With HSE06, we obtain for the Mg(Si)-B(C) complex in 4H-SiC (4H polytype, charge -2, spin 1/2, on the quasi-cubic site of C and the quasi-cubic site of Si, about C3v symmetry, nucleus: Si with 4 C at 1.89 to 1.91 Å, 2.89 Å from the atom with the most spin) an integrated spin magnetization in the atom's Voronoi volume of 0.006 electrons, a PAW-sphere s spin population of the atom of 0.002 electrons, a net p-electron spin within the atom's projector augmented-wave sphere of -0.002 electrons and a d-projected spin magnetization within the atom's PAW sphere of 0.001 electrons.

Calculations on the Y(Hf)-Y(Hf) complex in ferroelectric orthorhombic HfO2 (charge -1, spin 1/2, about C1 symmetry, nucleus: Hf with 7 O at 2.05 to 2.21 Å, 2.12 Å from the atom with the most spin) with HSE06 (remark: this charge is never the stable one; the electron may be partly the host's own) yield an integrated spin magnetization in the atom's Voronoi volume of -0.011 electrons, a PAW-sphere s spin population of the atom of -0.001 electrons, a net p-electron spin within the atom's projector augmented-wave sphere of -0.001 electrons and a d-projected spin magnetization within the atom's PAW sphere of -0.011 electrons.